First-principles data

With PBEsol ΔSCF on HSE06 geometries, we obtain for an O atom (bonded to 1 Ga at 1.87 Å and 2 In at 2.07 to 2.15 Å; 1.3 Å into the amorphous InGaZnO4 from the interface) in a stack of bilayer of a-Al₂O₃ on top of a-InGaZnO₄ (remark: atoms' shifts narrowly missed their lab check; one small model of the interface) an O 1s XPS peak shift towards higher binding energy from the average position inside the amorphous InGaZnO₄ of -0.13 eV, an initial-state (IS) term of the O 1s core-level shift (CLS) with the mean line inside the amorphous InGaZnO₄ taken as zero of -0.37 eV and a screening contribution to the O 1s binding energy shift relative to the average in the amorphous InGaZnO₄ interior of 0.24 eV.